With scalar-relativistic LDA, we obtain for an isolated pair of neutral Sc and Rh atoms (lowest electronic state found, classical scattering by the repulsive part of the potential, by centre-of-mass energy) (remark: not checked against measurements) a momentum-transfer cross section (at 100 eV) of 3.59 Å², a momentum-transfer cross section (at 300 eV) of 2.35 Å², a momentum-transfer cross section (at 1000 eV) of 1.33 Å² and a momentum-transfer cross section (at 3000 eV) of 0.677 Å². With RPBE//rev-vdW-DF2, we obtain for CCCCC* → CCC* + C2* on Ir(211) (remark: not checked against measurements) a reaction energy (each species adsorbed separately) of -0.37 eV. Calculations on an O atom (bonded to 1 In and 3 Zn; 2.70 Å from the defect) at an O vacancy holding one H (charge -1; as H on metal; the missing O was bonded to 1 In and 3 Zn; nearest metals Zn at 1.5 Å, Zn at 1.8 Å, In at 2.0 Å, Zn at 2.5 Å and Zn at 3.1 Å) in amorphous ternary oxide containing indium and zinc in a mole ratio of 1 to 3 with DFT-r2SCAN (remark: such values missed their lab check; a learned potential made the glass; it may ionize in a larger cell; metals trap two of the electrons, and in HSE06 such forms are almost never as stable as charge +1) yield a quadrupole coupling C_Q of ¹⁷O of 2.28 MHz and a field-gradient asymmetry η of 0.74. With r²SCAN on r²SCAN+rVV10 geometries, we obtain for the reaction Si-F + HBr → Si-Br + HF of one molecule with one Si-F bond in 7 at.% F-doped silica glass (SiOF) modeled as Si₃₆F₈O₆₈ (for a single 1.58 Å bond judged typical, the attacked silicon binding fluorine at 1.58 Å and three oxygen atoms at 1.60, 1.60 and 1.63 Å, the leaving fluorine binding 1 Si) (remark: barely checked against measurements; the glass is a bond-switching model; probably about 0.2 eV too low, to judge by coupled cluster on molecules) a transition-state energy (relative to the free gas and the empty glass) of 1.94 eV and an activation barrier (from the molecule's lowest state beside the bond) of 1.77 eV. Calculations on Au single atom on defective free-standing 1H-WSe₂ monolayer with a four-atom vacancy (1 W + 3 neighbouring Se) cut from the upper side (at its adsorption site for approach from above, sheet supercell of 77 atoms) with HSE06+rVV10 on r²SCAN+rVV10 geometries yield a highest filled level relative to the vacuum (on the atom's side) of -5.23 eV and a lowest empty level relative to the vacuum (on the atom's side) of -4.54 eV. Calculations on a rhenium dopant on a silicon site in β-Si₃N₄ (total spin moment of 1 μB in the 0 charge state and 0 μB in the -1 charge state) with r²SCAN + one-dimensional multiphonon theory with HSE06 coupling (remark: other routes probably dominate; such values missed their lab check badly, and real capture can be far faster) yield a direct multiphonon capture cross-section at 300 K (electron capture at charge 0) of 9.8e-24 cm². With r²SCAN-D4//ωB97X-D3(BJ), we obtain for gaseous CrMe2 (name: dimethylchromium) (remark: not checked against measurements) a vertical ionization energy of 7.90 eV, an adiabatic ionization energy (the cation is rearranged) of 6.74 eV, a vertical electron affinity of 0.22 eV, an adiabatic electron affinity of 0.76 eV and an anion vertical detachment energy of 1.80 eV. With HISS, we obtain for O-vacancy defect in an a-Ga-Zn-O film composition of Ga:Zn = 1:2 (atomic) (sample #7, 156 atoms) (remark: a learned potential made the glass; not checked against measurements) a transition level below conduction band (+2/0, between each charge's most stable site) of 0.40 eV. Calculations on chlorine substituting for oxygen in amorphous indium gallium zinc oxide (In:Ga:Zn = 2:3:1) (O site, original bond lengths 1.83 Å (Ga), 2.01 Å (In), 2.33 Å (In), Fermi energy at the CBM, relative to ½Cl₂ and ½O₂) with DFT-HSE06 (remark: a learned potential made the glass; not checked against measurements; one site in one model) yield a formation energy (charge +1) of 2.39 eV. Calculations on bis(1-dimethylamino-2-methyl-2-propoxo)tin adsorbed on α-cristobalite SiO2(101) with 4.9 single silanols per nm² (0.61 intact molecules per nm²) with RPBE-D3//r²SCAN+rVV10 (remark: the same calculation in r2SCAN+rVV10 missed its lab check; partly dissociated, with a bond stretched by over 18%) yield an adsorption energy (negative if bound) of -1.38 eV. With ωB97X-D3(BJ), we obtain for the complex of Ga(CH₃)₂Cl with SiH₂ClCH₃ formed when Ga(CH₃)₃ and SiH₂Cl₂ exchange ligands in the gas phase (singlet state) an entropy at 298 K and 1 bar relative to the separated reactants of -153.7 J/(mol K), a Ga-Cl distance (additional bond between the two reactants) of 2.68 Å, a Ga-Cl Mayer bond order (additional bond between the two reactants) of 0.22 and a total Hirshfeld charge on the first reactant's atoms of 0.09 e. With HSE06 on r²SCAN+rVV10 geometries, we obtain for polar orthorhombic Hf₀.₅Zr₀.₅O₂ doped with 6.25% Al (cation-site basis) with both compensating (1.56%) and uncompensated (3.12%) vacancies on the O sites (zero stress, single Hf₁₅Zr₁₅Al₂O₆₁ SQS, lowest-energy unconstrained switching path found, 32 f.u. reversed) (remark: not checked against measurements; the saddle is unconfirmed; a path that begins at a vacancy wasn't tried) a switching barrier of 74.2 meV per formula unit. Calculations on a (110) superlattice of rutile TiO2 and GeO2 (1 and 3 cation planes in turn, stress-free, space group Pmmm, the ideal rutile cell's axes a ≤ b) with PBEsol on r²SCAN+rVV10 geometries (remark: not checked against measurements) yield a mean Born effective charge of O along a of -2.29 e, a mean Born effective charge of O along b of -2.29 e and a mean Born effective charge of O along c of -2.62 e. Calculations on an O atom (bonded to 3 In and 1 Zn; 2.47 Å from the defect) at interstitial H (charge -1; as H on metal; nearest metals Ga at 1.7 Å, In at 1.9 Å, Zn at 2.2 Å, Ga at 3.0 Å and In at 3.4 Å) in amorphous In-Ga-Zn oxide (In:Ga:Zn = 3:1:2) with DFT-r2SCAN (remark: such values missed their lab check; a learned potential made the glass; the structure isn't a minimum in HSE06; usually not the lowest form at this charge) yield a quadrupole coupling C_Q of ¹⁷O of -1.31 MHz and a field-gradient asymmetry η of 0.44. With DFT-r2SCAN, we obtain for an O atom (bonded to 2 In and 2 Zn; 2.78 Å from the defect) at interstitial H (charge +1; as a hydroxyl; nearest metals Zn at 2.3 Å, Zn at 2.5 Å, In at 2.7 Å, Zn at 2.7 Å and In at 2.9 Å) in amorphous ternary oxide containing indium and zinc in a mole ratio of 1 to 1 (remark: not checked against measurements; a learned potential made the glass; includes a lasting rearrangement of the glass; without the cell's charged background, about 0.2 eV higher per unit of positive charge; with the core hole its sign may differ) an initial-state O 1s binding-energy shift (relative to its element's mean in the defect-free film) of 0.23 eV and an initial-state O 1s binding-energy shift (relative to the same atom without the defect) of -0.07 eV. With rev-vdW-DF2, we obtain for C-precovered Mo(110) (5.3 C per nm²) with adsorbed MoCl₂ (supercell area of 1.12 nm²) (remark: the surface itself rearranges; the layer has a lower arrangement that the search missed) a shortest bond from adsorbate Mo to surface Mo of 2.48 Å, a shortest bond from adsorbate Cl to surface Mo of 2.39 Å and a longest Mo-Cl bond length within the adsorbate of 2.47 Å.